First-principles data

* tetragonal Ti3Ru4Zn [P4/mmm, No. 123]: r²SCAN (remark: metallic, and in good metals electrons carry most of the heat) bulk/shear modulus ratio 2.11, longitudinal wave speed c_L 6.33 km/s, speed of sound (transverse waves) 3.41 km/s, mean sound velocity v_m 3.81 km/s, Θ_D 469 K, κ_L,min 1.3 W/mK
* tetragonal MgInVO4 [P41, No. 76]: r²SCAN+U bulk/shear modulus ratio 2.37, longitudinal wave speed c_L 6.98 km/s, speed of sound (transverse waves) 3.63 km/s, mean sound velocity v_m 4.06 km/s, Θ_D 532 K, κ_L,min 1.5 W/mK
* monoclinic MgAu5 [C2/m, No. 12]: r²SCAN (remark: metallic, and in good metals electrons carry most of the heat) bulk/shear modulus ratio 5.69, longitudinal wave speed c_L 3.22 km/s, speed of sound (transverse waves) 1.22 km/s, mean sound velocity v_m 1.38 km/s, Θ_D 159 K, κ_L,min 0.47 W/mK
* rhombohedral ScZr3Zn8 [R3m, No. 160]: r²SCAN (remark: metallic, and in good metals electrons carry most of the heat) bulk/shear modulus ratio 1.57, longitudinal wave speed c_L 5.31 km/s, speed of sound (transverse waves) 3.12 km/s, mean sound velocity v_m 3.46 km/s, Θ_D 404 K, κ_L,min 0.99 W/mK
* trigonal InHfNbO6 [P-31c, No. 163]: r²SCAN bulk/shear modulus ratio 2.17, longitudinal wave speed c_L 6.29 km/s, speed of sound (transverse waves) 3.36 km/s, mean sound velocity v_m 3.75 km/s, Θ_D 484 K, κ_L,min 1.4 W/mK
* monoclinic NbOIBr2 [C2, No. 5]: r²SCAN+rVV10 bulk/shear modulus ratio 1.49, longitudinal wave speed c_L 2.71 km/s, speed of sound (transverse waves) 1.61 km/s, mean sound velocity v_m 1.78 km/s, Θ_D 176 K, κ_L,min 0.36 W/mK
* hexagonal Zr4SnC2Bi [P-6m2, No. 187]: r²SCAN (remark: metallic, and in good metals electrons carry most of the heat) bulk/shear modulus ratio 1.78, longitudinal wave speed c_L 5.30 km/s, speed of sound (transverse waves) 3.00 km/s, mean sound velocity v_m 3.34 km/s, Θ_D 376 K, κ_L,min 0.90 W/mK
* monoclinic Mn3Ga4 [C2/m, No. 12]: r²SCAN bulk/shear modulus ratio 1.43, longitudinal wave speed c_L 4.71 km/s, speed of sound (transverse waves) 2.83 km/s, mean sound velocity v_m 3.13 km/s, Θ_D 377 K, κ_L,min 0.94 W/mK